First-principles data

Hole carriers in monoclinic tin oxide (Sn2O3) (space group C2/m, no. 12) was studied in HSE06+SOC, where its Seebeck coefficient (1e+18 cm⁻³ doping, 300 K) equals 632 uV/K, its Seebeck coefficient (1e+19 cm⁻³ doping, 300 K) equals 434 uV/K, its Seebeck coefficient (1e+20 cm⁻³ doping, 300 K) equals 239 uV/K and its Seebeck coefficient (1e+21 cm⁻³ doping, 300 K) equals 69 uV/K.

rhombohedral MnCr2GeSe6 (space group R3, no. 146) was studied in r2SCAN+U and HSE06, where its static relative permittivity equals 21.1.

Conduction electrons in rhombohedral CsBO2 (space group R-3c, no. 167) was studied in HSE06+SOC, where its Seebeck coefficient (1e+18 cm⁻³ doping, 900 K) equals -552 uV/K, its Seebeck coefficient (1e+19 cm⁻³ doping, 900 K) equals -355 uV/K and its Seebeck coefficient (1e+20 cm⁻³ doping, 900 K) equals -171 uV/K.

BiCdS2Cl (space group Pnma) (at 300 K) was studied in DFT (r2SCAN), where its κL along a in a single 100 nm grain equals 0.74 W/(m K), its κL ∥ b (within one 100 nm grain) equals 1.4 W/(m K) and its single-grain lattice thermal conductivity κl (c axis, 100 nm grain) equals 0.65 W/(m K).

Within DFT (r2SCAN), triclinic Sr3Ge2B6O16 (space group P-1, no. 2) (T/K = 600) is found to have a phonon frequency below which 50% of the heat is carried of 62 cm-1 and a phonon frequency below which 90% of the heat is carried of 261 cm-1.

Within r2SCAN+SOC, monoclinic InSbS (space group Cm, no. 8) (remark: The undoped crystal's own electrons and holes change the coefficient by 10 μV/K or more up to 10¹⁸ per cm³ at 900 K, and the second set's often at heavier doping and lower temperature too. Those values hang on the gap, and on giving electrons and holes the same relaxation time. r2SCAN usually makes a gap too narrow. HSE06 gives these bands a gap of 1.22 eV) is found to have a thermopower S (undoped, best-conducting direction, 600 K) of -488 uV/K, a thermopower S (undoped, best-conducting direction, 900 K) of -326 uV/K, a Seebeck coeff. (intrinsic, 2nd most conductive direction, 600 K) of -1 uV/K, a Seebeck coeff. (intrinsic, 2nd most conductive direction, 900 K) of -10 uV/K, an undoped Seebeck coefficient along the third-best conducting direction at 600 K of -382 uV/K and an undoped Seebeck coefficient along the third-best conducting direction at 900 K of -291 uV/K.

Within DFT (r2SCAN), cubic BAs is found to have a constant-volume temperature coefficient of the bandgap at 300 K of -0.18 meV/K, a constant-volume zero-point band-gap renormalisation of -98 meV and a phonon-induced band gap shift at 300 K (fixed lattice, including zero-point motion) of -124 meV.

Within r2SCAN+SOC, conduction electrons in orthorhombic SiO2 (space group C222_1, no. 20) is found to have a Seebeck coefficient (1e+18 cm⁻³ doping, 900 K) of -560 uV/K, a Seebeck coefficient (1e+19 cm⁻³ doping, 900 K) of -363 uV/K and a Seebeck coefficient (1e+20 cm⁻³ doping, 900 K) of -176 uV/K.